## Pd₂Ca₃ (R3̄, no. 148), neutral boron in an interstitial position, 30-atom cell, Pd-rich
DFT-HSE06 results
remark: doubtful: it includes the strain energy of another functional's geometry
E_f: 1.59 eV

## IrRhPd (P-3m1)
DFT-r2SCAN results
density of states within about 0.2 eV of the Fermi energy: 1.232 states/eV per atom

## AlCo₂Ru(110) slab (Fm3̄m, no. 225), 4.1 Å film
DFT-HSE06 results
net spin moment: 1.19 μB/atom

## AuRb₂Cl(101̄0) slab (R3̄m, no. 166), 6.8 Å film
DFT-HSE06 results
electron affinity χ: 2.81 eV

## InCu₄Gd (F4̄3m, no. 216), calcium incorporated on the gadolinium sublattice, 1 in 4
HSE12s results
theoretical highest occupied to lowest unoccupied eigenvalue gap: 0.000 eV

## Sc6Se2TeS3 (C2)
PET-OMAD-S (machine-learned potential) results
incompressibility: 90 GPa

## Sn₄La₁₀O₃ (I4/mmm, no. 139), bismuth incorporated on the tin sublattice (9-fold site), 1 in 8
DFT-r2SCAN results
density of states within about 0.4 eV of the Fermi energy: 0.851 states/eV per atom

## Ir₃MnNb₂ (P2/m, no. 10)
DFT-HSE06 results
density of states within about 0.4 eV of the Fermi energy: 0.415 states/eV per atom
spin polarization P close to the Fermi level: -37.52 %
max. atomic spin moment m_s: 3.939 μ_B

## K₂SCl₄Br₂(101) slab (I4/m, no. 87), 22.7 Å film
MS1 results
VBM depth below vacuum: 6.17 eV

## AlCuCoIr, film with its surfaces parallel to the (110) planes, about 8 Å thick, with Ga for the outermost Al
DFT-HSE06 results
remark: doubtful
electron work function: 4.69 eV

## Ga5BN6 (P-62m)
RPA@r²SCAN results
ΔH_f: -0.28 eV per atom

## ScInAl2N4 (P3m1), O substituting for N (site 1 of 8), 1 in 32
DFT-r2SCAN results
remark: doubtful
ΔE_sub: -2.10 eV